DFT results

1. the reaction Si(CH3)(CHCH2)* → SiCH3* + CH2CH* on Cu(111): rev-vdW-DF2 (remark: the saddle has no imaginary mode on a rigid slab) d(C–Si) at the transition state for the bond being cleaved 3.19 Å, net atomic Bader charges summed over the adsorbate in the transition state 0.01 e, zero-point energy correction to the forward activation energy -0.04 eV